[PBE+D3(BJ)] NiIn2Bi2 (I4mm): average volume per atom = 24.1 Å3/atom
[DFT (PBE)] In3GaN4 (P63mc): average volume per atom = 14.9 Å3/atom